| formula | theory | remark | real-space period of the spiral magnetic order using the generalised Bloch theorem [Å] |
|---|---|---|---|
| beta-chromium(III) phosphate | LDA+U, by the generalised Bloch theorem | with a gain too small to trust | 14 |